Simulation summary

| crystal | space group | method | lowest Γ-point phonon frequency excluding acoustic modes (imaginary reported as negative) [cm-1] |
|---|---|---|---|
| SnSi3O8 | C2 | PBEsol | 62.48 |
| GeSi2 | C2/m, #12 | LDA | 103.6 |